Computed values

[r²SCAN+rVV10] 50% Zr-substituted polar orthorhombic HfO2 (Pca21) with layer-by-layer dopant filling of adjacent cation planes normal to b, zero stress, Hf16Zr16O64 supercell, lowest-energy unconstrained polarization switching path found for 32 formula units (remark: not checked against measurements): switching barrier = 58.7 meV per formula unit
[HSE06 on r²SCAN+rVV10 geometries] wz-Al0.75Sc0.25N with a cation-site La concentration of 16.7%, Al28Sc12La8N48 SQS (one configuration), (0001) film strained biaxially by +3%, homogeneous +P to -P or reverse switching through the layered hexagonal structure (remark: not checked against measurements): switching barrier = 184.9 meV per formula unit